formula & symmetry & theory & Cs 5p electron count per atom (filled states) & cesium 5p band centre (filled states only, valence band top at zero) [eV] & N 2p electron count per atom (filled states) & nitrogen 2p band centre (filled states only, valence band top at zero) [eV] & H 1s electron count per atom (filled states) & hydrogen 1s band centre (filled states only, valence band top at zero) [eV] \\
\hline
CsLiN$_2$H$_4$S$_2$O$_6$ & P-1, no. 2 & DFT (r2SCAN) & 6.0 & -5.64 & 4.3 & -4.11 & 0.5 & -6.73 \\